First-principles data

HSE06 gives cubic AuNZr3 (Pm-3m) a lowest Γ-point phonon frequency excluding acoustic modes (imaginary reported as negative) of 86.16 1/cm. SevenNet-0 (machine-learned potential) gives tetragonal PbO (plumbous oxide) (P4_2/mnm) a lowest Γ-point phonon frequency excluding acoustic modes (imaginary reported as negative) of -217.9 1/cm. r2SCAN predicts that monoclinic Ca3PbSn2Te6 (C2/m) (-0.5% equibiaxial strain in (001)) has a lowest Γ-point phonon frequency excluding acoustic modes (imaginary reported as negative) of -26.95 1/cm. r2SCAN+D3(BJ) predicts that CuSnS3 (R-3) (-2.25% uniaxial strain along [0001], other dimensions held) has a lowest Γ-point phonon frequency excluding acoustic modes (imaginary reported as negative) of 66.28 1/cm. CHGNet 0.3.0+D3(BJ) (machine-learned potential) predicts that In3AlS6 (Cm) (+2.4% shear strain between [100] and [010]) (remark: doubtful: the cells may differ in a second way, such as a distortion that only some of them made, so their differences needn't come from the stated change) has a lowest Γ-point phonon frequency excluding acoustic modes (imaginary reported as negative) of 18.09 1/cm. SevenNet-l3i5 (machine-learned potential) gives tetragonal MoNiPt2 (P4/mmm) a lowest Γ-point phonon frequency excluding acoustic modes (imaginary reported as negative) of 85.67 1/cm. PBEsol predicts that monoclinic ordered In0.5Ga0.5Sb (P2/m) has a lowest Γ-point phonon frequency excluding acoustic modes (imaginary reported as negative) of 29.99 1/cm. PBEsol predicts that rutile SnO2 (P42/mnm) (-0.8% uniaxial strain along [110]) has a lowest Γ-point phonon frequency excluding acoustic modes (imaginary reported as negative) of 99.53 1/cm. rVV10 predicts that monoclinic SSeSi (C2/m) (-4.5% (001) biaxial strain, out-of-plane dimension fixed) has a lowest Γ-point phonon frequency excluding acoustic modes (imaginary reported as negative) of 72.10 1/cm. PBEsol gives tetragonal Ba3O7Ti2 (I4/mmm) a lowest Γ-point phonon frequency excluding acoustic modes (imaginary reported as negative) of -118.6 1/cm, an orientationally averaged electronic relative permittivity εr,∞ of 5.687 and a directionally averaged long-wavelength refractive index of 2.385. PBEsol predicts that rhombohedral Hf2Mo2V (R-3m) (+2.4% uniaxial deformation along [11-20]) has a lowest Γ-point phonon frequency excluding acoustic modes (imaginary reported as negative) of 122.8 1/cm. MACE-MPA-0 (machine-learned potential) gives D019 Fe3Sn (P63/mmc) (+2.4% biaxial strain in the (0001) plane) a lowest Γ-point phonon frequency excluding acoustic modes (imaginary reported as negative) of 65.14 1/cm. PET-OMAD-S (machine-learned potential) predicts that rhombohedral AuBrO2Sr2 (R-3m) has a lowest Γ-point phonon frequency excluding acoustic modes (imaginary reported as negative) of 49.79 1/cm, an average lattice thermal conductivity at 300 K of 3.069 W m⁻¹ K⁻¹, a lattice thermal conductivity κ⊥ (normal to c) at 300 K of 3.402 W m⁻¹ K⁻¹, a lattice thermal conductivity parallel to c (300 K) of 2.402 W m⁻¹ K⁻¹ and an isotropic average of the lattice thermal conductivity tensor at 300 K in the absence of isotopic disorder of 3.083 W m⁻¹ K⁻¹. PET-MAD-S 1.6 (machine-learned potential) predicts that trigonal Al2Ga3In3N8 (P3m1) has a lowest Γ-point phonon frequency excluding acoustic modes (imaginary reported as negative) of 47.59 1/cm. r2SCAN predicts that Mg2Cd2ZnS5 (I-4m2) has a lowest Γ-point phonon frequency excluding acoustic modes (imaginary reported as negative) of 46.16 1/cm, an average lattice thermal conductivity at 300 K of 7.816 W m⁻¹ K⁻¹, a lattice thermal conductivity κ⊥ (normal to c) at 300 K of 9.188 W m⁻¹ K⁻¹ and an isotropic average of the lattice thermal conductivity tensor at 300 K in the absence of isotopic disorder of 8.073 W m⁻¹ K⁻¹. rev-vdW-DF2 gives L12 InMg3 a lowest Γ-point phonon frequency excluding acoustic modes (imaginary reported as negative) of 123.1 1/cm. HSE06 gives trigonal O6SbTeTl (P312) a lowest Γ-point phonon frequency excluding acoustic modes (imaginary reported as negative) of 41.51 1/cm. r2SCAN predicts that orthorhombic CaRh4Sn4Sr (Cmmm) (+3% [001] uniaxial strain, lateral dimensions fixed) has a lowest Γ-point phonon frequency excluding acoustic modes (imaginary reported as negative) of 56.05 1/cm. PBEsol gives tetragonal InSc8 (I4/mmm) a lowest Γ-point phonon frequency excluding acoustic modes (imaginary reported as negative) of 108.4 1/cm. r2SCAN gives monoclinic Ac2Lu2STe5 (Cm) (-2.4% (010) biaxial strain, out-of-plane dimension fixed) a lowest Γ-point phonon frequency excluding acoustic modes (imaginary reported as negative) of 40.69 1/cm. PBEsol gives tetragonal AgAlMg2Se4 (I-42m) (+0.8% equibiaxial strain in (001)) a lowest Γ-point phonon frequency excluding acoustic modes (imaginary reported as negative) of 42.96 1/cm, an orientationally averaged electronic relative permittivity εr,∞ of 5.852, a directionally averaged long-wavelength refractive index of 2.419 and a birefringence (ne − no) of -0.072. PET-OMAD-S+D3(BJ) (machine-learned potential) predicts that rhombohedral Al4As4HgSe (R3m) (fixed HgGa4As4Se cell) has a lowest Γ-point phonon frequency excluding acoustic modes (imaginary reported as negative) of 21.84 1/cm. HISS predicts that monoclinic YNbO4 (yttrium orthoniobate) (P2/c) (+2.4% [100] uniaxial strain, lateral dimensions fixed) has a lowest Γ-point phonon frequency excluding acoustic modes (imaginary reported as negative) of 137.7 1/cm. HSEsol gives tetragonal Fe2Ge2La (I4/mmm) a lowest Γ-point phonon frequency excluding acoustic modes (imaginary reported as negative) of 111.5 1/cm.